{"compound": "low-density amorphous structure of InGaZnO4 at 4.75 grams per cubic centimetre", "system": "Zn atom (bonded to 4 O at 1.89 to 2.03 Å), sample 2, generated by quenching, no defect introduced", "method": "HSE06 on r²SCAN geometries", "remark": "such values missed their lab check; a learned potential made the glass; the sign means little, as η is near 1", "QCC C_Q for Zn-67 [MHz]": -20.1}